Computed values

| formula | space group | method | result |
|---|---|---|---|
| GeAs | No. 160 | r2SCAN+rVV10 | imaginary part of the interband dielectric function at 0.5 eV 0.01; imaginary part of the interband dielectric function at 0.75 eV 0.14; imaginary part of the interband dielectric function at 1 eV 0.29; imaginary part of the interband dielectric function at 1.25 eV 0.39; imaginary part of the interband dielectric function at 1.5 eV 0.51; imaginary part of the interband dielectric function at 2 eV 1.8 |
| Cr2MnSi | No. 71 | r2SCAN | mean Bader basin volume V_Bader of Cr 10.3 Å^3; mean Bader basin volume V_Bader of Mn 11.4 Å^3; mean Bader basin volume V_Bader of Si 13.1 Å^3 |
| C7H13NO4 | No. 7 | r2SCAN+rVV10 shifted to the HSE06 gap | lowest photon energy with direct absorption coefficient α_dir ≥ 1 μm⁻¹ 6.64 eV; calculated onset energy in excess of the band gap Eg 0.03 eV; lowest photon energy with direct absorption coefficient α_dir ≥ 10 μm⁻¹ 6.71 eV; α_dir(589 nm) 0.00 per μm; limiting efficiency of a 0.5-micrometre-thick solar cell based on the direct absorption spectrum 0.0 % |
| C6H18B3Cl6N3Si3 | No. 161 | r2SCAN+rVV10 | shear modulus G 5.5 GPa; elastic modulus (E) 14.0 GPa; Poisson's ratio ν 0.28; mass density 1.56 g cm⁻³; bulk modulus (K) 10.3 GPa; universal elastic anisotropy index 0.21 |
| B2 NdHg | - | r2SCAN | imaginary part of the interband dielectric function at 3 eV 12; imaginary part of the interband dielectric function at 5 eV 6.4 |
| CaRh12B6 | No. 166 | r2SCAN | volume per atom 12.5 Å³ per atom |
| C30H30N6O4 | No. 2 | r2SCAN+rVV10 | E_hull 257 meV/atom; cohesive energy (E_coh) 4.95 eV/atom; mass density 1.45 g cm⁻³ |
| K2Tl2CdF6 | No. 12 | r2SCAN shifted to the HSE06 gap | n(589 nm) nearly ⊥ ab 1.68; index of refraction along b at a wavelength of 589 nm 1.68; n(589 nm) at 10° from the a axis 1.71 |
| TaNi2TeSe | No. 62 | r2SCAN+rVV10 | ρλ figure of merit along the worst transport axis 376 ×10⁻¹⁶ Ω m² |
| half-Heusler MgAuSn | - | r2SCAN | mean Bader basin volume V_Bader of Mg 6.6 Å^3; mean Bader basin volume V_Bader of Au 32.8 Å^3; mean Bader basin volume V_Bader of Sn 27.4 Å^3 |
| C16H10HgN4O2 | No. 2 | HSE06 | calculated band gap Eg 2.68 eV |
| PmCl2F | R3m | r2SCAN+rVV10 | energy spacing of the two uppermost valence bands 0.40 eV |